{"formula": "intermetallic TaNb2Mo3(001) slab", "sg": "Pmma, No. 51", "case": "9.6 Å film", "xc": "PBEsol", "electronic density of states near the Fermi level (within about 0.2 eV) [states/eV per atom]": 1.244}
{"formula": "iron silicide (FeSi2)", "sg": "Fm-3m, No. 225", "case": "(110) face, 3.8 Å film", "xc": "WC", "electronic density of states near the Fermi level (within about 0.2 eV) [states/eV per atom]": 0.504}
{"formula": "intermetallic TaVAl", "sg": "Imma, No. 74", "case": "neutral antisite vanadium on the tantalum sublattice, 36-atom cell, from the pure elements", "xc": "PBEsol", "energy of formation [eV]": 0.78}
{"formula": "intermetallic TiTa2Ru5Al2(101) slab", "sg": "P4/mmm, No. 123", "case": "12.1 Å film", "xc": "MACE-MPA-0 (machine-learned potential)", "specific surface energy [J m-2]": 2.77}